Calculations on AsH3/Cu(111), clean surface (intact molecule, surface coverage 1.14 nm^-2) with vdW-DF2 yield a shortest bond from adsorbate As to surface Cu of 2.65 Å.

With RPBE//rev-vdW-DF2, we obtain for cyclo[C(CH2CH3)(O)CHCHCHCHCH]* + O* → cyclo[C(CH2CH3)(O)CHCCHCHCH]* + OH* on Ru(0001) an activation barrier from the separately adsorbed reactants of 1.79 eV.

Calculations on the short-circuited Ru(0001)/Pca2_1-Hf0.5Zr0.5O2(111)/Ru(0001) heterostructure (6 cation planes thick, ordered alloy, hcp Ru strained to fit the film, abrupt single-domain model, polarization counted from cubic fluorite, with 1/2 O removed and 1/2 F added for each outermost cation at its top interface, polarized away from the top interface, at the interface that the polarization points toward) with r2SCAN+rVV10 (remark: not checked against measurements) yield an areal density of contacts from the film's O to the electrode's Ru of 6.6 per nm², a shortest length of contacts from the film's O to the electrode's Ru of 2.04 Å, a mean length of contacts from the film's O to the electrode's Ru of 2.09 Å, an areal density of contacts from the film's Zr to the electrode's Ru of 17.7 per nm², a shortest length of contacts from the film's Zr to the electrode's Ru of 2.94 Å and a mean length of contacts from the film's Zr to the electrode's Ru of 3.39 Å.

Calculations on an ordered monolayer of the amine C8H19N (R-NH2 → RNH2*, R = octyl) on clean α-Al2O3(0001) surface with r2SCAN+rVV10 on rev-vdW-DF2 geometries (remark: this kind of calculation missed its lab check) yield a packing density with the lowest energy per molecule (out of 2.56, 3.41 and 5.11) of 2.56 molecules/nm².

Calculations on a free-standing (210) film of 8 cation layers cut from antipolar orthorhombic (Pbca) ZrO2 (indexed on a 10.1 × 5.3 × 5.1 Å cell, bare) with r2SCAN+rVV10 (remark: not checked against measurements) yield a mean bond length of O bound to 2 cations (at the surface) of 2.00 Å, a mean Bader charge of O bound to 2 cations (at the surface) of -1.25 e, a mean bond length of O bound to 3 cations (at the surface) of 2.12 Å and a mean Bader charge of O bound to 3 cations (at the surface) of -1.32 e.

Calculations on an O atom (neighbours Ga at 1.95 Å (which has 4 O), Zn at 1.98 Å (4 O), Ga at 2.06 Å (5 O), Zn at 2.11 Å (4 O); H at 2.26 Å; 2.26 Å from the defect) at interstitial H (charge 0; as H on metal; nearest metals Zn at 1.8 Å, Ga at 2.1 Å, Ga at 2.4 Å, Ga at 2.6 Å and Ga at 3.3 Å) in non-crystalline InGaZnO4 formed by cooling at 3 kelvin per picosecond with LAK on r2SCAN geometries (remark: a learned potential made the glass; the structure isn't a minimum in HSE06; this form is never the stable one in HSE06) yield an isotropic ¹⁷O hyperfine coupling of -52.0 MHz, a principal ¹⁷O hyperfine value (smallest in size) of -27.0 MHz, a principal ¹⁷O hyperfine value (middle in size) of -27.0 MHz and a principal ¹⁷O hyperfine value (largest in size) of -102 MHz.

Calculations on an oxygen vacancy in a stack of (010)-oriented monoclinic HfO2 between two Pt(111) electrodes (site coordinated to 3 Hf and 1 Pt, 2.1 Å from the electrode's surface plane at interface 2, 9.4×10¹³ cm⁻²) with LAK (remark: one site in one model; run without spin; not checked against measurements) yield a formation energy at the electrode's Fermi level (against O2 molecules) of 2.57 eV, a scavenging energy to move this site's O into the electrode (negative if favourable) (between the electrode's inner atoms) of 3.83 eV and an energy to move this site's O to the nearer interface (negative if favourable) of 0.08 eV.

With transition-state theory on optB88-vdW//r2SCAN+rVV10, we obtain for RuO4 adsorbed on a full inhibitor layer of CF3COOH (bound by CF3COOH + OH* → C2O2F3* + H2O; 3.4 per nm²), less one molecule per cell, on a-SiO2 with a surface OH coverage of 4.1 per nm² (1.45 nm² slab cell, gas phase at 10 Pa) (remark: not checked against measurements; one patch of a glass that a learned potential made; the slab has a lower form; with estimated vibrations) a log10 of the equilibrium fractional coverage by the intact molecule, ignoring reactions (250 °C) of -7.2.

With HSE06 (partly with r2SCAN force constants) + T-matrix and Boltzmann transport, we obtain for C_i in Si (neutral defects at 1e20 cm⁻³) (remark: the same calculation in r2SCAN missed its lab check; rough, as its electronic state depends on the k-points; rough, as an atom is too loosely held to be harmonic) a mean phonon-defect scattering rate (1 THz) of 0.67 ns⁻¹, a mean phonon-defect scattering rate (1.5 THz) of 4.7 ns⁻¹, a mean phonon-defect scattering rate (2 THz) of 28 ns⁻¹, a mean phonon-defect scattering rate (3 THz) of 290 ns⁻¹, a mean phonon-defect scattering rate (4 THz) of 150 ns⁻¹ and a mean phonon-defect scattering rate (6 THz) of 110 ns⁻¹.

With ωB97M-V//ωB97X-D3(BJ), we obtain for the gas-phase dissociation SnCp(OH)⁺ → Sn(OH) + Cp⁺ (remark: not checked against measurements) a dissociation energy at 0 K of 2.96 eV.

Calculations on Fe on Si's site in beta-Si3N4 in P63/m (charge +1, spin 5/2, about Cs symmetry, nucleus: Si with 4 N at 1.72 to 1.74 Å, 3.1 Å from the atom with the most spin, mean of 2 alike) with DD-PBE0 on HSE06 geometries (remark: a state with opposed spins is lower; not HSE06's ground state; the isotropic part lacks core polarization) yield an isotropic ²⁹Si hyperfine coupling a of -4.82 MHz and an axial ²⁹Si hyperfine coupling b (A∥ = a + 2b) of -0.54 MHz.

With rev-vdW-DF2, we obtain for CHCHCH on Mo(110) (remark: this method missed its lab check) a formation energy (against CH4(g) and H2(g)) of 1.71 eV.

Calculations on a single gas-phase pair of neutral Ca and Sr atoms (lowest-energy state found, with respect to the isolated atoms) with scalar-relativistic ωB97M-V (remark: not checked against measurements) yield an interaction energy (3.25 Å apart) of 0.748 eV, an interaction energy (3.5 Å apart) of 0.344 eV, an interaction energy (3.75 Å apart) of 0.114 eV and an interaction energy (4 Å apart) of -0.009 eV.

Calculations on an O atom (bonded to 1 In and 2 Ga at 1.84 to 2.07 Å) in amorphous In-Ga-Zn oxide (In:Ga:Zn = 2:3:1) (defect-free, quenched sample 2) with r2SCAN with semicore states (remark: such values missed their lab check; a learned potential made the glass) yield a quadrupole coupling C_Q of ¹⁷O of 5.64 MHz.

Calculations on HfVP in Pnma (crystal structure from r2SCAN, cell edges b, a, c in order of increasing length) with LAK yield a mean Fermi velocity of 3.71 ×10⁵ m/s.

With B2GP-PLYP-D3(BJ)//ωB97X-D3(BJ), we obtain for the gas-phase dissociation MoCpF2 → MoCpF + F (remark: not checked against measurements; a ground state's spin is unsure) a bond dissociation energy at 0 K of 4.69 eV.

With ωB97M-V//ωB97X-D3(BJ), we obtain for the gas-phase dissociation ZnMe(GeH3)⁻ → Zn(GeH3)⁻ + CH3 (remark: not checked against measurements) a dissociation energy at 0 K of 1.52 eV.

Calculations on the gas-phase reaction Ni(PF3)2 → Ni(PF3) + PF3 with CCSD(T)//PBE0-D3(BJ) yield a bond dissociation enthalpy at 298 K of 152.9 kJ/mol.

With B2GP-PLYP-D3(BJ)//ωB97X-D3(BJ), we obtain for the dissociative attachment process e + AsOCl2 → O⁻ + AsCl2 in the gas phase (remark: not checked against measurements) a thermochemical threshold energy at 0 K of 1.75 eV.

With DD-r2SCAN, we obtain for Ti on Hf's site next to interstitial O in monoclinic HfO2 in P21/c (in its lowest form at each charge) (remark: not checked against measurements) a transition level above valence band (0/-2) of 2.77 eV, a pressure coefficient of the transition level's height above the valence band (0/-2) of 4 meV/GPa and a pressure coefficient of the transition level's depth below the conduction band (0/-2) of 4 meV/GPa.

With r2SCAN+rVV10, we obtain for one Cu atom on a free-standing octahedral (1T) PtSe2 monolayer missing one Se atom from its upper face (where the adatom comes to rest from above, 2D periodic sheet model with 47 atoms) a highest filled level relative to the vacuum (on the atom's side) of -4.92 eV and a lowest empty level relative to the vacuum (on the atom's side) of -4.68 eV.

With transition-state theory on r2SCAN+rVV10, we obtain for the reaction HfCl4 → HfCl3* + Cl* at a full inhibitor layer of butylphosphonic acid (bound by BuPO3H2 → PC4H10O3* + ½ H2; 5.4 per nm²), less one molecule per cell, on W(110) (clean surface) (1.48 nm² slab cell, gas phase at 10 Pa) (remark: not checked against measurements; from a constrained structure, not a true saddle; the inhibitors move aside, over an unknown barrier; the reference layer relaxed to a lower form; the top may be a constrained point on the way into the layer; with estimated vibrations) a Arrhenius activation energy of the reaction from the adsorbed state (250 °C) of 0.83 eV, a log10 of the prefactor of the reaction from the adsorbed state in s⁻¹ (250 °C) of 12.1, a log10 of the rate constant of the reaction from the adsorbed state in s⁻¹ (250 °C) of 4.0, a log10 of the reverse rate constant in s⁻¹ (250 °C) of 2.4 and a log10 of the forward rate per site in s⁻¹, ignoring the reverse reaction (250 °C) of -4.3.

With r2SCAN with semicore states, we obtain for an O atom (bonded to 4 In and 1 Zn at 1.99 to 2.63 Å) in amorphous In-Ga-Zn oxide (In:Ga:Zn = 2:1:2) (defect-free, quenched sample 2) (remark: such values missed their lab check; a learned potential made the glass; the sign means little, as η is near 1) a quadrupole coupling C_Q of ¹⁷O of 1.34 MHz.

With r2SCAN+rVV10, we obtain for Lu,Ta-codoped polar orthorhombic HfO2 (Pca2₁) with 12.5% Lu and 12.5% Ta on the cation sites (zero stress, one Hf24Lu4Ta4O64 SQS supercell, coherent switching path through the t-phase) a volume per cation site (at the transition state) of 33.37 Å³ and a calculated band gap (at the transition state) of 4.2 eV.